Calculated properties

(dimethylamino)trimethylsilane adsorbed on bare WC(0001), ending in W (0.88 nm² cell) was studied in r2SCAN+rVV10 (remark: a lower, reacted state exists), where its change in the surface-normal dipole moment per cell on adsorption, positive if its positive end is on the vacuum side equals 0.79 e Å, its work function change ΔΦ on adsorption equals -1.64 eV, its adsorption-energy ZPE correction equals 0.00 eV and its harmonic entropy change of adsorption, ΔS_ads(250 °C, 1 bar) equals -213 J/(mol K).
A Ga atom (neighbours O at 1.87, 1.87 and 1.92 Å; H at 1.56 Å; nearest metal Ga at 2.85 Å; 1.56 Å from the defect) at an O vacancy holding one H (charge -1; as H on metal; the missing O was bonded to 3 Ga; nearest metals Ga at 1.5 Å, Ga at 1.7 Å, Ga at 2.2 Å, Ga at 2.9 Å and Ga at 3.4 Å) in glassy Ga₂O₃ was studied in r2SCAN ΔSCF (remark: not checked against measurements; a learned potential made the glass; metals trap two of the electrons, and in HSE06 such forms are almost never as stable as charge +1; includes a lasting rearrangement of the glass; without the cell's charged background, about 0.2 eV higher per unit of positive charge), where its Ga 2p core-level shift (CLS) from the mean Ga binding energy in the pristine film equals -0.39 eV.